{"compound": "KHfBr2Cl", "space_group": "Cmcm", "method": "MS-B86bl", "remark": "doubtful: it includes the strain energy of another functional's geometry", "energy of mixing from KHfCl3 and KHfBr3 in the P63/mmc structure [meV/atom]": -3.130}